Q: What does PBE give for Ta2O5 (Pmm2) (+0.75% shear strain between [001] and [100])?
A: The harmonic average of the effective mass of holes over crystal directions is 1.887 m₀, the strain energy is 0.170 meV per atom and the τ_shear is 0.531 GPa.

Task: estimate the PBEsol result for SnSiO4 (P2).
Answer: harmonic average of the effective mass of holes over crystal directions 5.449 m₀

Q: What does r²SCAN give for Ti2PbSiO8 (P3m1) (P = 3 GPa) (remark: doubtful)?
A: The harmonic average of the effective mass of holes over crystal directions is 1.381 m₀.

Task: estimate the PBE result for Al2PAs (Cm).
Answer: harmonic average of the effective mass of holes over crystal directions 0.293 m₀

Task: estimate the LDA result for Sc2LaS4I (P4/mmm).
Answer: harmonic average of the effective mass of holes over crystal directions 0.527 m₀, Hill-averaged shear modulus GH 14.82 GPa, Young's modulus E in the Hill approximation 41.04 GPa, stiffness matrix element C11 94.87 GPa and stiffness matrix element C12 63.11 GPa

Q: What does TPSS give for MoW3Se8 (Imm2) (-1.5% isotropic strain within the (010) plane)?
A: The harmonic average of the effective mass of holes over crystal directions is 0.963 m₀.

Q: What does optB88-vdW give for B2NP (R3m)?
A: The harmonic average of the effective mass of holes over crystal directions is 0.323 m₀, the Hill-averaged shear modulus GH is 183.0 GPa, the Young's modulus E in the Hill approximation is 425.7 GPa, the stiffness matrix element C11 is 423.2 GPa and the stiffness matrix element C12 is 103.0 GPa.

Task: estimate the PBEsol result for MgBaTe2O7 (Ama2) (uniaxial strain ε = +1.5% along [100]) (remark: doubtful).
Answer: harmonic average of the effective mass of holes over crystal directions 1.864 m₀

Task: estimate the PBEsol result for FeNbP (F-43m).
Answer: harmonic average of the effective mass of holes over crystal directions 0.881 m₀, Hill-averaged shear modulus GH 113.5 GPa, Young's modulus E in the Hill approximation 292.4 GPa, stiffness matrix element C11 383.2 GPa and stiffness matrix element C12 153.1 GPa

Q: What does PBEsol give for Al3GaO6 (Cm)?
A: The harmonic average of the effective mass of holes over crystal directions is 4.044 m₀.

Q: What does GLLB-SC give for ZnMgO2 (R-3m)?
A: The harmonic average of the effective mass of holes over crystal directions is 1.403 m₀.

Task: estimate the PBEsol result for Al4CdO7 (C2/c) (uniaxial strain ε = +2.4% along [100]) (remark: doubtful).
Answer: harmonic average of the effective mass of holes over crystal directions 1.381 m₀

Task: estimate the PBEsol result for Al2Ga3P5 (I-4m2).
Answer: harmonic average of the effective mass of holes over crystal directions 0.249 m₀

Q: What does PBE give for Bi2FeAlO6 (R-3) (+2% biaxial strain in the (0001) plane) (remark: doubtful)?
A: The harmonic average of the effective mass of holes over crystal directions is 2.139 m₀.

Task: estimate the LDA result for Ga2In6Se5S3 (Pm) (-2.4% (001) biaxial strain, out-of-plane dimension fixed).
Answer: harmonic average of the effective mass of holes over crystal directions 0.224 m₀, strain energy 10.20 meV per atom and average in-plane stress (σxx + σyy)/2 (tensile > 0) -2.732 GPa

Task: estimate the revPBE result for fluorite CdF2 (Fm-3m) (on the lattice of CaF2).
Answer: harmonic average of the effective mass of holes over crystal directions 2.779 m₀